[DD-PBE0 on HSE06 geometries] m-hafnium oxide, phosphorus-on-hafnium substitution (PHf), charge 0, spin 1/2, about C1 symmetry, nucleus: Hf with 7 O at 2.03 to 2.23 Å, 3.44 Å from the atom with the most spin (remark: this charge is never the stable one; the isotropic part lacks core polarization): isotropic ¹⁷⁷Hf hyperfine coupling a = 14.0 MHz, axial ¹⁷⁷Hf hyperfine coupling b (A∥ = a + 2b) = 1.66 MHz
[r2SCAN ΔSCF on r2SCAN+rVV10 geometries] Ru(0001)-(1×1)-H with H in all fcc hollows, F atom (in C4HF6; bonded to C; F-C 1.34 Å; one of 4 alike) of reacted hexafluorobutadiene (turned into C4HF6 (with H from the slab, on Ru)), adsorbed at an areal density of 0.99/nm² (remark: its lab check passed, but had no case like this; other products may be lower): core-level F 1s binding energy (from the Fermi level, calibrated to one measured line) = 687.03 eV